Task: estimate the ωB97M-V//ωB97X-D3(BJ) result for the gas-phase dissociation PGMEA⁺ (rearranged) → CH3OCH2CH(CH3)OCO + CH3⁺ (parent molecule: 1-methoxy-2-propyl acetate) (remark: not checked against measurements).
Answer: energy of dissociation at 0 K 5.47 eV

Q: What does ωB97M-V//ωB97X-D3(BJ) give for the gas-phase dissociation Si(O)Me⁻ → SiMe⁻ + O (remark: not checked against measurements)?
A: The energy of dissociation at 0 K is 7.30 eV.

Task: estimate the ωB97M-V//ωB97X-D3(BJ) result for the unimolecular decomposition of the free ScF₃ cation to F + ScF₂⁺ (remark: not checked against measurements).
Answer: energy of dissociation at 0 K 0.77 eV

Task: estimate the ωB97M-V//ωB97X-D3(BJ) result for the gas-phase dissociation CF3CF=CH2⁻ → CH2CFCF2⁻ + F (parent molecule: 2,3,3,3-tetrafluoropropene) (remark: not checked against measurements; the ion is at best metastable).
Answer: energy of dissociation at 0 K 3.42 eV

Q: What does ωB97M-V//ωB97X-D3(BJ) give for the gas-phase dissociation ZnEt(OiPr)⁺ → ZnEt⁺ + OiPr (remark: not checked against measurements)?
A: The energy of dissociation at 0 K is 2.00 eV.

Q: What does ωB97M-V//ωB97X-D3(BJ) give for the gas-phase dissociation OsOF4⁻ → OsF4⁻ + O (remark: not checked against measurements)?
A: The energy of dissociation at 0 K is 3.96 eV.

Task: estimate the ωB97M-V//ωB97X-D3(BJ) result for the gas-phase unimolecular decomposition of the Mo(NH₂)₃ cation to the Mo(NH₂)₂ cation and neutral NH₂ (remark: not checked against measurements).
Answer: energy of dissociation at 0 K 3.70 eV

Q: What does ωB97M-V//ωB97X-D3(BJ) give for the gas-phase reaction In(NH₂)₃⁻ → In(NH₂)₂⁻ + NH₂ (remark: not checked against measurements)?
A: The energy of dissociation at 0 K is 1.73 eV.

Q: What does ωB97M-V//ωB97X-D3(BJ) give for the gas-phase dissociation Htriaz⁺ (rearranged) → (CH3)2CHNNNH + iPr⁺ (parent molecule: 1,3-diisopropyltriazene) (remark: not checked against measurements; the ion is at best metastable)?
A: The energy of dissociation at 0 K is 3.13 eV.

Task: estimate the ωB97M-V//ωB97X-D3(BJ) result for the gas-phase dissociation CoCp(CO)2⁻ → Co(CO)2 + Cp⁻ (remark: not checked against measurements; unsure, as CCSD(T) disagrees; the double hybrid and the other functionals disagree; spin-contaminated).
Answer: energy of dissociation at 0 K 2.09 eV

Task: estimate the ωB97M-V//ωB97X-D3(BJ) result for the unimolecular decomposition of the free CF₂ClBr cation to F + CFClBr⁺ (remark: not checked against measurements).
Answer: energy of dissociation at 0 K 1.95 eV

Q: What does ωB97M-V//ωB97X-D3(BJ) give for the gas-phase dissociation AlH3(PH3)⁻ (in loosely held pieces) → AlH2(PH3)⁻ + H (remark: not checked against measurements)?
A: The energy of dissociation at 0 K is 2.90 eV.